Computed values

Calculations on the protonolysis reaction WBr₅(g) + HI(g) → WBr₄I(g) + HBr(g) with ωB97M-V//ωB97X-D3(BJ) (remark: this method missed its lab check on transition metals' reaction enthalpies; strong spin-orbit coupling is left out) yield a 298 K reaction enthalpy of 3.3 kJ mol⁻¹, a molar Gibbs energy change on reaction at 100 °C and a pressure of 1 bar of 3.3 kJ mol⁻¹, a molar Gibbs energy change on reaction at 200 °C and a pressure of 1 bar of 3.6 kJ mol⁻¹, a molar Gibbs energy change on reaction at 300 °C and a pressure of 1 bar of 3.9 kJ mol⁻¹ and a molar Gibbs energy change on reaction at 400 °C and a pressure of 1 bar of 4.3 kJ mol⁻¹.